Computed values

With r2SCAN+rVV10, we obtain for the Mo/o-Hf0.5Zr0.5O2/Mo stack in short circuit ((001)-oriented Pca2_1 film, (110)-oriented metal) (8 cation planes thick, ordered alloy, bcc Mo strained to fit the film, single domain, polarization counted from cubic fluorite, with Si in place of all the outermost cations at its top interface, polarized away from the top interface, at the interface that the polarization points toward) (remark: not checked against measurements; the film reconstructed here) an areal density of contacts from the film's Zr to the electrode's Mo of 13.9 per nm², a shortest length of contacts from the film's Zr to the electrode's Mo of 2.79 Å and a mean length of contacts from the film's Zr to the electrode's Mo of 3.18 Å.

With r2SCAN, we obtain for a vacant P site (VP) in zincblende indium phosphide (net magnetization 0 μB (q = +1), 1 μB (q = 0)) (remark: one charge is never the lowest (negative U)) a mass-weighted displacement ΔQ between the charge states (+1/0) of 11.00 amu^½ Å and a largest displacement of an atom between the charge states (+1/0) of 0.67 Å.

Calculations on the reaction Mo(C6H6)2 → C12H11Mo* + H* (by C-H scission) at a full inhibitor layer of bis(dimethylamino)dimethylsilane (bound by SiMe2(NMe2)2 → SiC4H12N* + C2H6N*; 1.3 per nm²) on bare W(110) (1.48 nm² cell) with optB88-vdW//r2SCAN+rVV10 (remark: not checked against measurements; the inhibitors move aside, over an unknown barrier) yield an activation barrier (from the adsorbed state) of 1.25 eV.

With PBE0-D3(BJ) on r2SCAN+rVV10 geometries, we obtain for one H2O molecule in amorphous Al2SiO5 (at one cell's bottleneck, in a ring of 4 Al, 2 Si and 6 O atoms, centred 1.54 Å from the nearest atom of the undisturbed glass, closest contact H to O 1.48 Å) (remark: not checked against measurements; a learned potential made the glass; bonds of the glass change; for the intact gas, which may also react with the glass; a lower path may be missing) a barrier to permeation (highest point of the easiest path through the glass, relative to the free gas) of 0.57 eV and a barrier to diffusion (highest point of the easiest path through the glass, relative to the lowest site) of 1.96 eV.

Calculations on interstitial chlorine in amorphous indium gallium oxide (In:Ga = 1:1) (site where the -1 charge state is a chloride anion, Cl coordinated to three In atoms at 2.59, 2.85 and 2.97 Å, E_F at the conduction band edge, with respect to 1/2 Cl2) with r2SCAN (remark: a learned potential made the glass; not checked against measurements; one site in one model) yield a formation energy (charge -1) of -0.82 eV.

Calculations on 3C-SiC (F-43m) with Sn on 1.56% of the Si sites (7.6×10²⁰ cm⁻³) (periodic array of neutral dopants, at the undoped r2SCAN lattice, no spin-orbit coupling) with HSE06 on r2SCAN geometries (remark: not checked against measurements) yield a shift of the valence band edge on doping (aligned at the host's cores) of 0.014 eV, a spectral weight kept by the valence band edge of 95 %, a share of the valence band edge on Sn of 2.0 %, a shift of the conduction band edge on doping (aligned at the host's cores) of 0.007 eV, a spectral weight kept by the conduction band edge of 99 % and a share of the conduction band edge on Sn of 2.0 %.

Calculations on the reaction H* + H* → H2(g) (recombinative desorption) at the two atoms of one dimer (C-H and C-H) on H-covered diamond(001)-2×1 (1.01 nm² supercell) with transition-state theory on rev-vdW-DF2//r2SCAN+rVV10 (remark: r2SCAN+rVV10 missed its lab check on barriers; a spin crossing wasn't calculated; its electronic state is in doubt; the saddle may be that of another motion) yield a log10 of the rate constant of crossing the barrier in s⁻¹ (700 °C) of -7.8, a log10 of the rate constant of crossing the barrier in s⁻¹ (900 °C) of -3.8 and a log10 of the rate constant of crossing the barrier in s⁻¹ (1100 °C) of -1.0.

With r2SCAN, we obtain for an In atom (neighbours O at 2.00, 2.07, 2.09 and 2.16 Å; nearest metal Zn at 3.13 Å; 2.24 Å from the defect) at an O vacancy (charge +2; the missing O was bonded to 2 In and 1 Zn; nearest metals Zn at 2.1 Å, In at 2.2 Å, In at 2.4 Å, Ga at 3.1 Å and Ga at 3.4 Å) in amorphous InGaZnO4 (remark: such values missed their lab check, which had only other elements; a learned potential made the glass) a quadrupole coupling C_Q of ¹¹⁵In of -325 MHz and a field-gradient asymmetry η of 0.46.

With PBE0-D3(BJ)/SMD//B3LYP-D4, we obtain for the wet-etch step in which aqueous HF2⁻ breaks the Al-O bond of the Al2O3 cluster model Al(OH)F(H2O)-OAl(OH)2(H2O) (3 additional explicit H₂O, etchant at 1 mol L⁻¹, path starting with binding of the new group at the metal center) (remark: this method missed its lab check; includes the metal's uptake of water; the metal may hold too few waters; forms with a further bridge, which can be much lower, were left out) a Gibbs energy of the product complex relative to the separated reactants (25 °C) of -50.6 kJ/mol.

With r2SCAN + T-matrix and Boltzmann transport, we obtain for a Nb atom occupying a C lattice site (NbC) in 3C-silicon carbide (q = +1, Nb relaxed off-site, no electron–phonon scattering, defect density 1e20 cm⁻³) (remark: this method missed its lab check on dopants that give free carriers; the defect's scattering is probably a little low; may not be converged in the phonon mesh) a reduction of the lattice thermal conductivity at 300 K of 67 % and an added thermal resistivity at 300 K of 4.1 m K/kW.

With detailed balance with unit sticking on r2SCAN+rVV10//rev-vdW-DF2, we obtain for SiI3N(C(CH3)(NCH(CH3)2))(CH(CH3)2) on the Ni/Si-terminated NiSi(111) surface (remark: the same calculation in rev-vdW-DF2 missed its lab check on binding energies; a lower, chelated state may have been missed) a log10 of the desorption rate constant in s⁻¹ (200 °C) of 11.2, a log10 of the desorption rate constant in s⁻¹ (300 °C) of 12.7 and a log10 of the desorption rate constant in s⁻¹ (400 °C) of 13.8.

Calculations on the wet-etch step in which aqueous OH⁻ breaks the Si-N bond of the SiCN cluster model Si(CH3)3-NHSiH3 (1 M etchant, 3 more waters treated explicitly, associative channel) with ωB97M-V/C-PCM//B3LYP-D4 (remark: this method missed its lab check; ωB97M-V's Si-N barriers are far below those from measured etch rates) yield a Gibbs energy barrier at 25 °C (largest rise from the reactants or any minimum reached first) of 95.0 kJ/mol and a log10 of the Eyring rate per bond in s⁻¹ (25 °C, 1 mol/L of etchant) of -3.9.

With ωB97M-V without VV10//ωB97X-D3(BJ), we obtain for gaseous AlCl3(SMe2) (name: trichloro(dimethyl sulfide)aluminium) (remark: not checked against measurements) a mean static electronic polarizability of 16.4 Å³.

With HSE06-D3//r2SCAN+rVV10, we obtain for acetic acid adsorbed on bare Si0.5Ge0.5(100), with buckled dimers (p(2×2)) (coverage 0.82 × 10¹⁴ cm⁻², molecular state) (remark: the same calculation in r2SCAN+rVV10 missed its lab check; one random arrangement of the alloy) an adsorption energy (negative if bound) of -1.36 eV.

Calculations on wz-AlN:Y (16.7 at.% of cations) with Y in unbroken [0001] columns (Al40Y8N48 supercell, zero stress) with LDA (remark: the same calculation in r2SCAN+rVV10 missed its lab check) yield an optical permittivity perpendicular to c of 5.09 and an optical permittivity along c of 5.12.

With rev-vdW-DF2//r2SCAN+rVV10, we obtain for the reaction SiH2(g) + NH2* → NH(SiH3)* (insertion in a surface bond) at a surface Ga atom on otherwise hydrogen-covered GaN(0001) surface (3/4 ML H, with an H-terminated Ga neighbour, 1.05 nm² supercell) (remark: not checked against measurements; a higher saddle may lie on the way; the surface rearranged as it relaxed) an activation barrier (from the adsorbed state) of 3.10 eV and a reverse barrier of 2.45 eV.